First-principles data

W on Hf's site near the interface of monoclinic HfO2(001) on amorphous SiO2, 1.1 Å into the monoclinic HfO2 layer from interface 2, 7-fold coordinated by O / DFT-r2SCAN (remark: one site in one model; one charge is only metastable; includes a wider rearrangement of the stack; the same calculation in HSE06 missed its lab check) / transition level above valence band of monoclinic HfO2 (-2/-3): 4.99 eV